Simulation summary

With r2SCAN + a Boltzmann size-effect model, we obtain for hexagonal NbB2 (J ⟂ [-12-10] within the (10-11) surface plane, single crystal, Fuchs-Sondheimer-type diffuse surfaces with p = 0) (remark: not checked against measurements; its bulk resistivity comes from a calculation that missed its lab check) a ρ(295 K) of a square wire, w = h = 5 nm of 20.8 μΩ·cm, a ρ(295 K) of a square wire, w = h = 10 nm of 15.2 μΩ·cm and a ρ(295 K) of a square wire, w = h = 20 nm of 12.3 μΩ·cm.
With r2SCAN + a Boltzmann size-effect model, we obtain for orthorhombic RuScSi [Pnma, orthorhombic] ((110) single crystal, transport along [001], fully diffuse surface scattering (p = 0)) (remark: not checked against measurements; its bulk resistivity comes from a calculation that missed its lab check) a ρ(295 K) of a square wire, w = h = 5 nm of 89.2 μΩ·cm, a ρ(295 K) of a square wire, w = h = 10 nm of 78.6 μΩ·cm and a ρ(295 K) of a square wire, w = h = 20 nm of 73.5 μΩ·cm.
Calculations on rutile IrO2 (J ⟂ [001] within the (110) surface plane, single crystal, Fuchs-Sondheimer-type diffuse surfaces with p = 0) with r2SCAN + a Boltzmann size-effect model (remark: not checked against measurements; its bulk resistivity comes from a calculation that missed its lab check) yield a ρ(295 K) of a square wire, w = h = 5 nm of 23.1 μΩ·cm, a ρ(295 K) of a square wire, w = h = 10 nm of 15.0 μΩ·cm and a ρ(295 K) of a square wire, w = h = 20 nm of 10.9 μΩ·cm.
Calculations on alpha-Al (no grain boundaries, completely diffuse surface scattering, orientation average) with r2SCAN + a Boltzmann size-effect model (remark: not checked against measurements) yield a ρ(295 K) of a square wire, w = h = 5 nm of 12.5 μΩ·cm, a ρ(295 K) of a square wire, w = h = 10 nm of 7.35 μΩ·cm, a ρ(295 K) of a square wire, w = h = 20 nm of 4.74 μΩ·cm and a ρ(295 K) of a square wire, w = h = 50 nm of 3.14 μΩ·cm.
Calculations on tetragonal Al5Ni2Zr [I4/mmm, tetragonal] ((110) single crystal, transport along [1-10], fully diffuse surface scattering (p = 0)) with r2SCAN + a Boltzmann size-effect model (remark: not checked against measurements; its bulk resistivity comes from a calculation that missed its lab check) yield a ρ(295 K) of a square wire, w = h = 5 nm of 35.9 μΩ·cm, a ρ(295 K) of a square wire, w = h = 10 nm of 23.7 μΩ·cm and a ρ(295 K) of a square wire, w = h = 20 nm of 17.2 μΩ·cm.
With r2SCAN + a Boltzmann size-effect model, we obtain for D022-TiGa3 [I4/mmm] ((111) top surface, current along [1-10], single crystal with fully diffuse surfaces) (remark: not checked against measurements; its bulk resistivity comes from a calculation that missed its lab check) a ρ(295 K) of a square wire, w = h = 5 nm of 28.1 μΩ·cm, a ρ(295 K) of a square wire, w = h = 10 nm of 19.9 μΩ·cm and a ρ(295 K) of a square wire, w = h = 20 nm of 15.6 μΩ·cm.
With r2SCAN + a Boltzmann size-effect model, we obtain for Rh2Si [Pnma] ((101) top surface, current in that plane and perpendicular to [010], single crystal with fully diffuse surfaces) (remark: not checked against measurements; its bulk resistivity comes from a calculation that missed its lab check) a ρ(295 K) of a square wire, w = h = 5 nm of 72.9 μΩ·cm, a ρ(295 K) of a square wire, w = h = 10 nm of 60.4 μΩ·cm and a ρ(295 K) of a square wire, w = h = 20 nm of 54.3 μΩ·cm.
Calculations on YIr2Si2 [I4/mmm] ((111) top surface, current in that plane and perpendicular to [1-10], single crystal with fully diffuse surfaces) with r2SCAN + a Boltzmann size-effect model (remark: not checked against measurements; its bulk resistivity comes from a calculation that missed its lab check) yield a ρ(295 K) of a square wire, w = h = 5 nm of 31.9 μΩ·cm, a ρ(295 K) of a square wire, w = h = 10 nm of 22.0 μΩ·cm and a ρ(295 K) of a square wire, w = h = 20 nm of 17.0 μΩ·cm.